Computed values

hybrid DFT (HSE06) predicts that the nitrogen-vacancy–oxygen complex near the interface of Si3N4-capped polar Al0.25Ga0.75N (1.4 Å from the N-face Al0.25Ga0.75N (000-1) interface (interface 2) into the amorphous Si3N4) (remark: one site in one model; not checked against measurements) has an E_bind of O (isolated-atom reference, positive = stable against loss of the atom), same charge +1 with and without the atom of 7.53 eV, an E_bind of O (isolated-atom reference, positive = stable against loss of the atom), same charge 0 with and without the atom of 7.15 eV, an E_bind of O (isolated-atom reference, positive = stable against loss of the atom), same charge -1 with and without the atom of 7.06 eV, a binding energy with respect to free atomic oxygen (positive if favorable) for a Fermi level at the Al0.25Ga0.75N valence band edge of 7.53 eV, an O binding energy E_b (free-atom reference, positive if bound, E_F at Al0.25Ga0.75N midgap) of 7.53 eV and an E_b vs. free O atom (E_F = E_c of Al0.25Ga0.75N, > 0 if bound) of 7.06 eV.
hybrid DFT (HSE06) gives a Ge dangling bond (backed by three Ge) with added O near the interface of GeO2 on Ge(001) (1.4 Å into the Ge from interface 2) (remark: one site in one model; the site was built around H, so may be tight; a lower structure may be missing; the passivant also bonds to other atoms; not checked against measurements) an E_bind of O (isolated-atom reference, positive = stable against loss of the atom), same charge -1 with and without the atom of 4.60 eV, a binding energy relative to an isolated O atom with the Fermi level at the Ge valence band maximum (positive = bound) of 4.48 eV, an oxygen binding energy referenced to the free atom for a Fermi level in the middle of the germanium band gap (positive when bound) of 4.60 eV and a BE relative to gas-phase atomic O (E_C − E_F = 0 in Ge, positive = favorable binding) of 4.60 eV.